First-principles data

LiBaP₇ (P2₁3) / r2SCANh / ΔE_f -0.53 eV atom⁻¹
MgPt₂Bi₂ (I4/mmm) / DFT (r2SCAN) / ΔE_f -0.38 eV atom⁻¹